bare Ir(111), surface Ir atom (bonded to H and 9 Ir, and to B of the adsorbate; 0.1 Å above the adsorbate-free surface's top heavy atom; one of 2 alike) beside reacted B2H6 (split into B2H3 (on Ir) and 3 × H (on Ir)), coverage 0.98 per nm²; PBEsol ΔSCF on r2SCAN+rVV10 geometries (remark: its lab check passed, but had no case like this; other products may be lower); core-level Ir 4f7/2 binding energy (from the Fermi level, calibrated to one measured line): 60.54 eV; core-level Ir 4f7/2 binding-energy shift (relative to the substrate's own line): -0.27 eV